Compound, Symmetry, Theory, Calculated smallest direct gap [eV]
PbMgB2O5, "P-1, no. 2", HSE, 3.89
Mg3AlN3, "R3m, no. 160", HSE, 3.20